Calculated properties

Calculations on hexagonal Hf₄ZnC₂S (P6̄m2) with r²SCAN yield a principal component of the electric field gradient at the zinc site of -12.5 ×10²¹ V/m², a Zn quadrupolar asymmetry parameter ηQ of 0.00, an absolute value of the nuclear quadrupole coupling constant of zinc of 36.7 MHz, a highest Zn NQR frequency of 11.0 MHz, a principal component of the electric field gradient at the carbon site of 0.30 ×10²¹ V/m² and a C quadrupolar asymmetry parameter ηQ of 0.00.
With r²SCAN, we obtain for tetragonal Sc₄Pd₃Al (P4/mmm) an avg. Bader charge (Sc) of 1.54 e, an avg. Bader charge (Pd) of -1.65 e and an avg. Bader charge (Al) of -1.21 e.
With HSE06+SOC, we obtain for rhombohedral Sb₂Te₂S (R3̄m) an electron effective mass of 0.07 mₑ.
With r²SCAN, we obtain for CaPtIn2 (Cmcm) a lightness (L*) of 76, a color coordinate a* of 5, a CIELAB b* of -3 and a metric chroma C*ab of 6.
Calculations on B2 NdHg with r²SCAN yield a μ_Nd (excl. 4f moments) of 0.22 μ_B and a μ_Hg (excl. 4f moments) of 0.03 μ_B.
With r²SCAN, we obtain for monoclinic TaRh₂ (C2/m) a small-sphere absorption in water over the 400–700 nm range of 7.8 μm²/μm³ and a small-sphere absorption in water over the 700–1350 nm range of 3.6 μm²/μm³.
With r²SCAN, we obtain for CaRuRhP2 (I-4m2) a G of 85.9 GPa, a Young's modulus E of 209 GPa, a Poisson ratio of 0.22, a calculated density of 6.44 g/cc, a hydrostatic bulk modulus of 112 GPa and a universal elastic anisotropy index of 0.82.
Calculations on FeIrP (F-43m) with r²SCAN yield an electronic density of states N(EF) with SO coupling of 0.59 per eV per atom and a SOC-corrected cohesive energy of 5.08 eV/atom.
With r²SCAN, we obtain for rhombohedral Ca₄Rh₉Ga₅ (R3̄m) a volume per atom of 17.2 Å³ per atom.
With r²SCAN, we obtain for monoclinic Zr₂IrGa₃ (Cm) a Zr 4d projected DOS at the Fermi level (states/eV per Zr atom) of 0.93, an Ir 5d projected DOS at the Fermi level (states/eV per Ir atom) of 0.57, a Ga 4s projected DOS at the Fermi level (states/eV per Ga atom) of 0.025 and a Ga 4p projected DOS at the Fermi level (states/eV per Ga atom) of 0.19.
Calculations on tetragonal Ba₂SrSb₂ (P4/mbm) with r²SCAN+rVV10 yield a principal component of the electric field gradient at the barium site of -11.3 ×10²¹ V/m², a Ba quadrupolar asymmetry parameter ηQ of 0.07, an absolute value of the nuclear quadrupole coupling constant of barium of 64.6 MHz, a highest Ba NQR frequency of 32.3 MHz, a principal component of the electric field gradient at the strontium site of 15.2 ×10²¹ V/m² and a Sr quadrupolar asymmetry parameter ηQ of 0.00.
With r²SCAN shifted to the HSE06 gap+SOC, we obtain for monoclinic La₂AuAs₂O (C2/m) a static refractive index n(0) of 3.72, an optical dielectric constant of 13.8, a refractive index at a wavelength of 589 nm of 3.91, a double refraction at long wavelengths of 0.794, a birefringence (λ = 589 nm) of 0.687 and an optical absorption edge at 1 μm⁻¹ (direct transitions only) of 0.86 eV.
With r²SCAN, we obtain for tetragonal Y₂MgPt₄Al₃ (P4̄m2) a lightness (L*) of 80, a color coordinate a* of -3, a CIELAB b* of 21 and a metric chroma C*ab of 22.
With r²SCAN, we obtain for tetragonal Sr₂Zn₃Al₄Ge (P4̄m2) a Zn–Al nearest-neighbor distance of 2.56 Å, an Al–Ge nearest-neighbor distance of 2.61 Å and a Sr–Al nearest-neighbor distance of 3.32 Å.
Calculations on orthorhombic La₂Mg₄NiRu (Amm2) with r²SCAN yield a G of 18.2 GPa, a Young's modulus E of 49.0 GPa, a Poisson ratio of 0.34, a calculated density of 4.89 g/cc, a hydrostatic bulk modulus of 50.3 GPa and a universal elastic anisotropy index of 4.3.
Calculations on monoclinic Ca₃(SeO₄)(TeO₃)₂ (P2₁) with r²SCAN yield a principal component of the electric field gradient at the selenium site of -0.66 ×10²¹ V/m² and a Se quadrupolar asymmetry parameter ηQ of 0.38.
Calculations on monoclinic Na₃Li₂IO₆ (C2/m) with r²SCAN shifted to the HSE06 gap yield an optical absorption edge at 1 μm⁻¹ (direct transitions only) of 4.98 eV, a calculated excess of the optical onset over the energy gap of 0.76 eV, an optical absorption edge at 10 μm⁻¹ (direct transitions only) of 5.53 eV, an α at 589 nm (direct transitions only) of 0.00 per μm and a photovoltaic efficiency limit of a 0.5 μm film from direct optical transitions of 0.0 %.
Calculations on triclinic BaIr₂F₁₂ (P1̄) with r²SCAN+rVV10 yield an E_above_hull of 0.0 meV/atom, a cohesive energy of 4.11 eV/atom, a calculated density of 6.11 g/cc and a heat of formation with spin-orbit effects included of -2.258 eV/atom.
With r²SCAN, we obtain for hexagonal BaMgAg (P6̄2m) a Mg–Ag nearest-neighbor distance of 2.95 Å and a Ba–Ag nearest-neighbor distance of 3.41 Å.
With r²SCAN+U+rVV10, we obtain for rhombohedral ordered Rb₀.₅K₀.₅VCl₄ (R3̄) a ΔEf of -1.70 eV/atom.
Calculations on ZnScInTe3 (Pnma) with r²SCAN+rVV10 yield an E_above_hull of 40 meV/atom, a cohesive energy of 3.49 eV/atom, a calculated density of 5.85 g/cc and a heat of formation with spin-orbit effects included of -0.802 eV/atom.
With r²SCAN, we obtain for trigonal ordered Hf₀.₅Ti₁.₅InC (P3m1) an avg. Bader charge (Hf) of 1.54 e, an avg. Bader charge (Ti) of 1.49 e, an avg. Bader charge (In) of -0.84 e and an avg. Bader charge (C) of -2.17 e.
With r²SCAN, we obtain for Nb5GaP2 (I4/mcm) a Nb 4d projected DOS at the Fermi level (states/eV per Nb atom) of 0.69, a Ga 4s projected DOS at the Fermi level (states/eV per Ga atom) of 0.006, a Ga 4p projected DOS at the Fermi level (states/eV per Ga atom) of 0.099 and a P 3p projected DOS at the Fermi level (states/eV per P atom) of 0.10.
Calculations on orthorhombic CaAgSn₂ (Cmcm) with r²SCAN yield a density of states at the Fermi energy of 0.30 per eV per atom.
Calculations on tetragonal YbPdAuSi₂ (I4̄m2) with r²SCAN yield a volume per atom of 17.6 Å³ per atom.
Calculations on Na2GaCrO4 (P2/m) with HSE06 yield a calculated band gap of 4.89 eV.
Calculations on monoclinic Ag₃In₂Ga₂ (C2/m) with r²SCAN yield a mean Bader atomic volume of silver of 20.0 Å^3, a mean Bader atomic volume of indium of 21.7 Å^3 and a mean Bader atomic volume of gallium of 18.8 Å^3.
With r²SCAN+U+rVV10 shifted to the HSE06 gap, we obtain for trigonal PaVI₆ (P3̄1m) a calculated excess of the optical onset over the energy gap of 0.06 eV, an optical absorption edge at 10 μm⁻¹ (direct transitions only) of 3.93 eV, an α at 589 nm (direct transitions only) of 0.00 per μm and a photovoltaic efficiency limit of a 0.5 μm film from direct optical transitions of 4.5 %.
With r²SCAN, we obtain for KTiS2 (R-3m) a real part ε1 of the complex permittivity for 633 nm light of 5.7 and an imaginary dielectric function ε2(633 nm) of 0.41.
Calculations on orthorhombic ZnFeAlO₄ (Imma) with r²SCAN+U yield an incompressibility of 196 GPa.
With HSE06, we obtain for Co3Cr3Sb2O16 (P1) a calculated minimum direct band gap of 2.19 eV and a bandgap calculated with spin–orbit coupling (SOC) of 2.08 eV.
With r²SCAN+rVV10, we obtain for hexagonal LiRaAs (P6₃/mmc) an electron DOS effective mass of 0.22 mₑ, an effective density of states in the conduction band at 300 K of 2.5e+18 cm^-3, an energy difference between the first and second conduction bands of 1.40 eV, a hole mass of 0.68 mₑ, a hole density-of-states effective mass of 1.1 mₑ and an effective DOS Nv (T = 300 K) of 2.8e+19 cm^-3.